RhNbGe (#216) by r2SCAN -> formation energy from the elements -0.66 eV atom⁻¹